Simulation summary

A freestanding sheet of GaSe (gallium selenide) was studied in GGA-PBEsol, where its mean 2D Young's modulus equals 67.43 N/m. TiSiO4 (space group P2) (biaxially strained by -1.5% in the (001) plane, cell otherwise fixed) was studied in GGA-PBEsol (remark: doubtful), where its hole effective mass (harmonic mean over directions) equals 2.335 m_e.